First-principles data

Al(EtCp)(CH3)2 adsorbed on Al/Ru-terminated RuAl(110) / rev-vdW-DF2 (remark: an adsorbate's ring lies on the surface, and has nearly left its metal) / shortest Al-Ru distance (adsorbate Al, surface Ru): 2.56 angstrom / shortest adsorbate-surface Al-Al bond length: 2.59 angstrom / shortest C-Ru distance (adsorbate C, surface Ru): 2.24 angstrom / shortest C-Al distance (adsorbate C, surface Al): 2.53 angstrom / length of the longest Al-C bond within the adsorbed species: 2.08 angstrom / longest carbon-carbon bond length in the adsorbate: 1.54 angstrom